{"compound": "reaction Me-amd* → CH3NC(CH3)NCH2* + H* on Ru(10-11)", "system": "Me-amd: N,N'-dimethylacetamidinate", "method": "harmonic transition-state theory on optB88-vdW//rev-vdW-DF2", "remark": "the same calculation in rev-vdW-DF2 missed its lab check on barriers", "log10 of the forward rate constant in s⁻¹ (200 °C)": 6.0, "log10 of the forward rate constant in s⁻¹ (300 °C)": 7.2, "log10 of the forward rate constant in s⁻¹ (400 °C)": 8.1, "log10 of the backward rate constant in s⁻¹ (300 °C, per site at unit coverages)": 2.8}
{"compound": "SiCH3* → CH3* + Si* on Mo(110)", "method": "harmonic transition-state theory on RPBE//rev-vdW-DF2", "log10 of the forward rate constant in s⁻¹ (200 °C)": -3.0, "log10 of the forward rate constant in s⁻¹ (300 °C)": -0.4, "log10 of the forward rate constant in s⁻¹ (400 °C)": 1.5, "log10 of the backward rate constant in s⁻¹ (300 °C, per site at unit coverages)": 3.3}
{"compound": "splitting of CH3NH* into co-products CH3* and NH* on the (111) face of rhodium", "method": "harmonic transition-state theory on optB88-vdW//rev-vdW-DF2", "remark": "the same calculation in rev-vdW-DF2 missed its lab check on barriers", "log10 of the forward rate constant in s⁻¹ (200 °C)": -1.8, "log10 of the forward rate constant in s⁻¹ (300 °C)": 0.8, "log10 of the forward rate constant in s⁻¹ (400 °C)": 2.7, "log10 of the backward rate constant in s⁻¹ (300 °C, per site at unit coverages)": -1.5}